Calculated properties

Q: What does r2SCAN give for ordered Sn0.3125Ge0.4375Si0.25 in P3m1, trigonal?
A: The calculated energy gap between occupied and unoccupied states is 0.000 eV.

Q: What does HSE06 give for a neutral Si vacancy (site 3 of 4) in Ge2Si in Pmm2, orthorhombic (48-atom supercell)?
A: The calculated energy gap between occupied and unoccupied states is 0.000 eV.

Q: What does HSE06 give for substitutional Cl on the Se site in chalcopyrite CuBSe2 in I-42d, tetragonal (1 in every 16 substituted)?
A: The calculated energy gap between occupied and unoccupied states is 0.000 eV.

Task: estimate the DD-RSH-CAM result for substitutional Cu on the Mg site in Mg2AgAlS4 in I-42m, tetragonal (1 in every 10 substituted).
Answer: calculated energy gap between occupied and unoccupied states 4.183 eV, total spin moment ms of the cell 1 μB and largest single-site spin moment (m_max) 0.882 μB

Task: estimate the DD-RSH-CAM result for substitutional P on the S site (site 3 of 3) in ZrSn2S3Se3 in P3m1, trigonal (1 in every 12 substituted).
Answer: calculated energy gap between occupied and unoccupied states 0.451 eV, total spin moment ms of the cell 1 μB and largest single-site spin moment (m_max) 0.435 μB

Q: What does r2SCAN give for In6N5As in P31m?
A: The calculated energy gap between occupied and unoccupied states is 0.000 eV.

Task: estimate the HSE06 result for substitutional Sn on the As site (site 4 of 4) in InGa6As7 in Imm2, orthorhombic (1 in every 14 substituted).
Answer: calculated energy gap between occupied and unoccupied states 0.000 eV

Q: What does HSE06 give for substitutional Re on the Hg site in Cu2HgSnTe4 in I-42m, tetragonal (1 in every 4 substituted) (remark: doubtful: the moment doesn't fit the electron count, so bands are partly filled on this k-mesh)?
A: The calculated energy gap between occupied and unoccupied states is 0.000 eV, the total spin moment ms of the cell is 0.765 μB and the largest single-site spin moment (m_max) is 0.623 μB.

Q: What does LDA give for a neutral native Hf interstitial in ordered HfS0.25Se1.75 in Pm, monoclinic (24-atom supercell)?
A: The calculated energy gap between occupied and unoccupied states is 0.000 eV.

Task: estimate the HSE06 result for substitutional Ni on the Ti site in orthorhombic perovskite BaTiO3 (1 in every 8 substituted).
Answer: calculated energy gap between occupied and unoccupied states 2.000 eV

Q: What does HSE06 give for In8Ga8Te15I in Imm2, orthorhombic?
A: The calculated energy gap between occupied and unoccupied states is 0.000 eV.

Task: estimate the SCAN+rVV10 result for a neutral Se-on-Ga antisite in a sheet of Ni5GaSe2 (32-atom cell).
Answer: calculated energy gap between occupied and unoccupied states 0.000 eV

Task: estimate the HSE06 result for a neutral In vacancy (site 2 of 2) in In2GaAl3N6 in Pm (24-atom cell).
Answer: calculated energy gap between occupied and unoccupied states 0.757 eV, total spin moment ms of the cell 3 μB and largest single-site spin moment (m_max) 0.577 μB

Q: What does HSE06 give for a neutral As vacancy (site 2 of 5) in In2Ga4As5Sb in Pm, monoclinic (48-atom supercell) (remark: doubtful)?
A: The calculated energy gap between occupied and unoccupied states is 0.000 eV.

Q: What does HSE06 give for a neutral Ir vacancy in NaCaIrH6 in F-43m, cubic (72-atom supercell)?
A: The calculated energy gap between occupied and unoccupied states is 0.000 eV.

Q: What does HSE06 give for ordered Sn0.0625Ge0.9375 in Cm, monoclinic?
A: The calculated energy gap between occupied and unoccupied states is 0.102 eV.

Task: estimate the HSE06 result for substitutional I on the Te site in RbAuTe in P6_3/mmc, hexagonal (1 in every 8 substituted).
Answer: calculated energy gap between occupied and unoccupied states 0.000 eV

Task: estimate the r2SCAN+rVV10 result for substitutional Mo on the Te site in InSiTe3 in P-31m, trigonal (1 in every 18 substituted) (remark: doubtful: the moment doesn't fit the electron count, so bands are partly filled on this k-mesh).
Answer: calculated energy gap between occupied and unoccupied states 0.000 eV

Q: What does r2SCANh give for a neutral Cd interstitial in MgCdSSe in Cm (36-atom cell)?
A: The calculated energy gap between occupied and unoccupied states is 1.392 eV.

Q: What does r2SCAN give for a neutral Nb vacancy in Sr2LaNbN4 in Pmn2_1, orthorhombic (32-atom supercell)?
A: The calculated energy gap between occupied and unoccupied states is 0.340 eV.

Q: What does r2SCAN give for a neutral P vacancy (site 5 of 8) in ordered In0.375Ga0.375Al0.25P in Pm, monoclinic (32-atom supercell) (remark: doubtful: the moment doesn't fit the electron count, so bands are partly filled on this k-mesh)?
A: The calculated energy gap between occupied and unoccupied states is 0.000 eV and the calculated maximum gap around the Fermi energy is 0.200 eV.

Task: estimate the DD-r2SCANH result for substitutional Sb on the S site (next to 1 Cu and 1 S) in CsCuS4 in P2_12_12_1, orthorhombic (1 in every 32 substituted).
Answer: calculated energy gap between occupied and unoccupied states 1.868 eV, total spin moment ms of the cell 1 μB and largest single-site spin moment (m_max) 0.247 μB

Q: What does LDA give for a neutral P vacancy (next to 3 Ga and 1 In) in InGa2P3 in P2 (24-atom cell)?
A: The calculated energy gap between occupied and unoccupied states is 0.000 eV.

Task: estimate the DD-r2SCANH result for substitutional Te on the Br site in ordered FrCl0.25Br0.75 in Pm-3m, cubic (1 in every 12 substituted).
Answer: calculated energy gap between occupied and unoccupied states 3.313 eV, total spin moment ms of the cell 1 μB and largest single-site spin moment (m_max) 0.581 μB

Q: What does HSE06+D3(BJ) give for Cu2SnCl6 in R3, rhombohedral?
A: The calculated energy gap between occupied and unoccupied states is 2.408 eV.

Q: What does rVV10 give for substitutional P on the Se site (site 2 of 4) in Hf2SnS2Se4 in P3m1, trigonal (1 in every 16 substituted) (remark: doubtful: the moment doesn't fit the electron count, so bands are partly filled on this k-mesh)?
A: The calculated energy gap between occupied and unoccupied states is 0.000 eV.

Q: What does PBEsol give for substitutional Cd on the B site (site 2 of 5) in MgB7 in C2/m, monoclinic (1 in every 56 substituted)?
A: The calculated energy gap between occupied and unoccupied states is 0.000 eV.

Q: What does HSE06 give for neutral interstitial F in K2Li2PbO4 in C2/m, monoclinic (27-atom supercell)?
A: The calculated energy gap between occupied and unoccupied states is 2.659 eV, the total spin moment ms of the cell is 1 μB and the largest single-site spin moment (m_max) is 0.706 μB.

Q: What does HSE06 give for Cu2ZnSnSe4 in I-42m, tetragonal?
A: The calculated energy gap between occupied and unoccupied states is 0.630 eV.

Task: estimate the r2SCAN result for a neutral Si vacancy (next to 1 Ge and 3 Si) in ordered Si0.5Ge0.25Sn0.25 in Ama2, orthorhombic (32-atom supercell).
Answer: calculated energy gap between occupied and unoccupied states 0.000 eV

Task: estimate the HSE06 result for Sn3Ge8Si in Cm, monoclinic.
Answer: calculated energy gap between occupied and unoccupied states 0.080 eV

Task: estimate the HSE06 result for substitutional Cr on the Cu site in anti-ReO3 Cu3N (with 8.33% chromium).
Answer: calculated energy gap between occupied and unoccupied states 0.198 eV and total spin moment ms of the cell 4.999 μB